Q: What does PBEsol ΔSCF on r²SCAN+rVV10 geometries give for a surface Hf atom (bonded to 4 F and 4 O; 2.2 Å below the adsorbate-free surface's top heavy atom) beside intact adsorbed H2S on surface-fluorinated (-111)-oriented monoclinic HfO2 (fluorine areal density 18.3 nm⁻²) (areal coverage of 0.76 per square nanometer) (remark: its lab check passed, but had no case like this; the surface is metastable, as it has a lower form; a bond of the surface opens; less sure for a transition metal in a compound)?
A: The Hf 4f7/2 core-level shift with respect to the substrate line is 0.95 eV.